Crystal; Symmetry; Functional; Remark; Highest phonon wavenumber at q = 0 (without LO–TO splitting) [1/cm]
N4 Sc3 Zr1; Pm3̄m; PET-MAD-S 1.6 (machine-learned potential); without LO-TO splitting; 502
Cs4 Cu1 K1 O2 Se1; P4/mmm; SevenNet-l3i5 (machine-learned potential); without LO-TO splitting; 623